Simulation summary

According to r2SCAN, C on Si's site next to S on O's site in α-quartz SiO2 [P3221] (charge 0, C1 symmetry, local vibrational mode: the 3rd highest of 3, in a phonon gap) (remark: its lab check passed, but had no case like this; may lie within the host's longitudinal optical band) has a harmonic frequency ω of 896 1/cm.
According to rev-vdW-DF2, the band of the Si-Si stretch of Si bonded to three C and Si (mixed with the motion of the slab's own bonds; one mode per cell) at the reacting site after the step Si-H* + SiMe3Cl → Si-SiMe3* + HCl on H-passivated Si(100)-2×1 surface made up of H–Si–Si–H dimers (A_cell = 1.2 nm²) (remark: the product may have lower forms; less sure, as it couples to atoms that were held) has a harmonic frequency ω of 428 1/cm.